formula & space group & system & method & result & experimental value \\
\hline
Os3CuAl6 & P4/mmm & (111) surface & r2SCAN meta-GGA & WF 4.65 eV & - \\
trigonal copper(II) selenide (CuSe) & P$\bar{3}$m1 & - & r2SCAN+rVV10 & crystal density 6.10 g/cm^3; crystal binding energy relative to isolated atoms 3.61 eV atom⁻¹; electronic density of states at the Fermi level N(E$_F$) 0.51 per eV per atom & CuSe (P63/mmc): density = 5.99 g/cm³ (298 K), cohesive energy = 603 kJ/mol (heats of formation) \\